Computed values

Crystal, Case, Theory, Result
gaseous SiCl2, name: silicon dichloride, ωB97X-D3(BJ), r(Si-Cl) (center to ligand) 2.071 Å; θ_Cl-Si-Cl 101 degrees
the intermediate in the aqueous cleavage of the Si-Cl bond of SiCl2(OH)-Cl by F⁻, "3 further explicit waters, etchant at 1 mol/L, associative path; at this point: adduct", B3LYP-D4/C-PCM, internuclear distance of the scissile Si–Cl bond to the leaving group 2.286 Å; Si–F distance to the incoming group 1.627 Å; angle θ between the newly formed bond and the bond to the leaving group (LG) 87 degrees
an intermediate of the gas-phase ligand exchange RhCl(PF3)2 + SiH2Cl2 → RhH(PF3)2 + SiHCl3, "singlet, whose only reacting bonds are the old Rh-Cl and the new Rh-H", ωB97X-D3(BJ), separation of the silicon and chlorine atoms between which the reaction forms a bond 3.10 Å; Mayer bond order (MBO) of the Si–Cl bond created during the reaction 0.06
gas-phase protolysis Si(CH3)3(N(CH3)2) + HCl → SiCl(CH3)3 + HN(CH3)2, -, ωB97X-D3(BJ), new Si–Cl bond length in the first product 2.08 Å; Mayer bond index for the Si-Cl bond formed in the first product 1.09; Hirshfeld charge of Si in the first product 0.39 e; length of the new hydrogen–nitrogen bond in the second reaction product 1.01 Å; MBO(H–N) for the new bond in the second product 0.98
gas-phase silyl-transfer TS leading from the reactants MoO2Cl2 and Si2H6 to the products MoO2(SiH3)Cl and SiH3Cl, singlet path, ωB97X-D3(BJ), forming Si–Cl bond length 2.42 Å; Mayer bond order of the incipient Si···Cl bond 0.59
gaseous SiCl(OH)2, name: chlorodihydroxosilicon, ωB97X-D3(BJ), distance between the silicon and chlorine atoms 2.076 Å; r(Si-O) (center to ligand) 1.636 Å; θ(Cl–Si–O) 111 degrees; θ_O-Si-O 104 degrees
pre-reaction adduct in the vapor-phase ligand substitution RhCl(CO)2 + SiH3N(CH3)2 → Rh(N(CH3)2)(CO)2 + SiH3Cl, singlet, ωB97X-D3(BJ), separation of the silicon and chlorine atoms between which the reaction forms a bond 3.07 Å; Mayer bond order (MBO) of the Si–Cl bond created during the reaction 0.11
gas-phase encounter complex of MoCl5 and Si(CH3)(OSiH3)3 leading to Mo(CH3)Cl4 and SiCl(OSiH3)3, doublet; second reactant: a molecular model of a methyl; surface modeled: a low-k organosilicate, ωB97X-D3(BJ), separation of the silicon and chlorine atoms between which the reaction forms a bond 3.44 Å; Mayer bond order (MBO) of the Si–Cl bond created during the reaction 0.04
gas-phase [SiCl(CH3)3···Si(OH)2(OSiH3)2]‡ transition state en route to Si(CH3)3(OSi(OH)(OSiH3)2) + HCl, singlet path; second reactant: a molecular model of a geminal silanol; surface modeled: silica, ωB97X-D3(BJ), r_Si–Cl (breaking bond) 2.51 Å; MBO of the breaking Si–Cl bond 0.57; r_H–O (breaking bond) 0.98 Å; MBO of the breaking H–O bond 0.84; forming Si–O bond length 2.00 Å; Mayer bond order of the incipient Si···O bond 0.55
the transition state of the gas-phase reaction SiCl3(CH2CH2CH3) + cyclo[NHSiH2NHSiH2] → SiCl2(CH2CH2CH3)(NHSiH2NHSiH2Cl), singlet path; second reactant: a molecular model of a silazane ring of two Si; surface modeled: silicon nitride, ωB97X-D3(BJ), forming Si–Cl bond length 2.63 Å; Mayer bond order of the incipient Si···Cl bond 0.37
the first transition state in the aqueous cleavage of the Si-Cl bond of Si(OSiH3)3-Cl (a cluster model of SiO2 with leftover Cl) by F⁻, "3 further explicit waters, etchant at 1 mol/L, associative path; at this point: Si-F forms", B3LYP-D4/C-PCM, internuclear distance of the scissile Si–Cl bond to the leaving group 2.134 Å; imaginary frequency magnitude 111 cm-1; forming Si–F bond distance 2.339 Å; angle between the forming bond and the leaving-group bond 177 degrees
gas-phase reaction SiCl3(CH2CH2CH3) + Si(OH)(OSiH3)3 → SiCl2(OH)(CH2CH2CH3) + SiCl(OSiH3)3, second reactant: a molecular model of a lone silanol; surface modeled: silica, ωB97X-D3(BJ), "r(Si–Cl) of the reacting bond in the first reactant 2.04 Å; MBO of the reacting Si–Cl bond in reactant 1 1.20; Hirshfeld atomic charge on silicon in reactant 1 0.36 e; Si–O bond length (reacting bond, second reactant) 1.63 Å; Si–O Mayer bond order in the second reactant (reacting bond) 1.34; Hirshfeld partial charge on Si at the reaction site of the second reactant 0.61 e"
bimolecular gas-phase exchange SiHCl3 + TiCl4 → SiCl4 + TiHCl3, -, ωB97X-D3(BJ), new Si–Cl bond length in the first product 2.02 Å; Mayer bond index for the Si-Cl bond formed in the first product 1.25; Hirshfeld charge of Si in the first product 0.34 e; length of the new titanium–hydrogen bond in the second reaction product 1.65 Å; MBO(Ti–H) for the new bond in the second product 0.97; Hirshfeld partial charge q(Ti) in the second product 0.44 e
"SiCl4 + SiH4 → SiH3SiCl3 + HCl (silylation, gas phase)", -, ωB97X-D3(BJ), "r(Si–Cl) of the reacting bond in the first reactant 2.02 Å; MBO of the reacting Si–Cl bond in reactant 1 1.25; Hirshfeld atomic charge on silicon in reactant 1 0.34 e; H–Si bond length (reacting bond, second reactant) 1.48 Å; H–Si Mayer bond order in the second reactant (reacting bond) 0.96"
transition structure for the gas-phase conversion of HCl and SiH(OSiH3)3 into H2 and SiCl(OSiH3)3, singlet path; second reactant: a molecular model of a hydride; surface modeled: silica, ωB97X-D3(BJ), forming Si–Cl bond length 2.64 Å; Mayer bond order of the incipient Si···Cl bond 0.46
gaseous SiCl3(StBu), name: (tert-butanethiolato)trichlorosilane, ωB97X-D3(BJ), r(Si-Cl) (center to ligand) 2.035 Å; distance between the silicon and sulfur atoms 2.084 Å; narrowest Cl–Si–Cl angle 106 degrees; ∠(Cl–Si–Cl)_max 109 degrees; minimum bond angle θ(Cl–Si–S) 105 degrees; largest Cl–Si–S bond angle 115 degrees